{"compound": "tetragonal TiCoAgAl intermetallic", "space_group": "P4mm", "system": "neutral silver vacancy (V_Ag), 32-atom supercell, referenced to the pure elements", "method": "r²SCAN", "remark": "doubtful: the cells may be in different spin or electronic states, so their differences needn't come from the stated change", "formation energy [eV]": 0.1}
{"compound": "cubic RbBaHgBi intermetallic", "space_group": "F-43m", "method": "r²SCAN", "lattice constant a [Å]": 8.550}